{"formula": "dimerized Si(100) (2×1) with a single F chemisorbed on every dimer atom", "case": "one impact of a neutral 5 eV Cl atom, incident along the normal, on a line that passes 1.31 Å from Si 2.5 Å below the top and 0.63 Å from Si 3.9 Å below the top, slab at 0 K, depths below the host's highest atom, negative above it", "xc": "r2SCAN molecular dynamics", "remark": "the total energy wasn't well conserved; one trajectory, not a mean", "E_kin of the projectile at 1.3 fs [eV]": 5.12, "E_kin of the projectile at 13.2 fs [eV]": 5.08, "E_kin of the projectile at 25.3 fs [eV]": 4.91, "E_kin of the projectile at 37.6 fs [eV]": 4.71, "E_kin of the projectile at 50.1 fs [eV]": 4.75, "E_kin of the projectile at 62.2 fs [eV]": 5.35}
{"formula": "bare W(100) surface", "case": "one impact of a neutral 8 eV He atom, incident along the normal, on a line that passes 1.21 Å from W at the top and 1.58 Å from W at the top, slab at 0 K, depths below the host's highest atom, negative above it", "xc": "r2SCAN molecular dynamics", "remark": "one trajectory, not a mean", "E_kin of the projectile at 24.3 fs [eV]": 3.18, "E_kin of the projectile at 28.8 fs [eV]": 5.55, "E_kin of the projectile at 32.7 fs [eV]": 6.38, "E_kin of the projectile at 36.3 fs [eV]": 6.77, "E_kin of the projectile at 43.4 fs [eV]": 7.01, "E_kin of the projectile at 47 fs [eV]": 7.02}
{"formula": "bare m-HfO₂(1̄11) surface", "case": "one impact of a neutral 15 eV Ar atom, incident along the normal, aimed at a point 0.1 Å from the middle of the widest gap between the top atoms, on a line that passes 0.30 Å from O 2.0 Å below the top and 1.78 Å from Hf 1.5 Å below the top, slab at 0 K, depths below the host's highest atom, negative above it", "xc": "r2SCAN molecular dynamics", "remark": "one trajectory, not a mean", "E_kin of the projectile at 1.3 fs [eV]": 15.04, "E_kin of the projectile at 8.9 fs [eV]": 15.00, "E_kin of the projectile at 16.6 fs [eV]": 14.65, "E_kin of the projectile at 24.4 fs [eV]": 13.34, "E_kin of the projectile at 33 fs [eV]": 9.28, "E_kin of the projectile at 42.1 fs [eV]": 2.38}
{"formula": "bare Pt(111)", "case": "one impact of a neutral 6.8 eV Xe atom, incident at 45° from the normal, on a line that passes 0.70 Å from Pt at the top and 1.57 Å from Pt at the top, slab at 0 K, depths below the host's highest atom, negative above it", "xc": "r2SCAN molecular dynamics", "remark": "one trajectory, not a mean", "E_kin of the projectile at 1.3 fs [eV]": 6.86, "E_kin of the projectile at 24 fs [eV]": 6.89, "E_kin of the projectile at 44.4 fs [eV]": 6.91, "E_kin of the projectile at 64.9 fs [eV]": 6.77, "E_kin of the projectile at 85.8 fs [eV]": 6.21, "E_kin of the projectile at 108.1 fs [eV]": 4.92}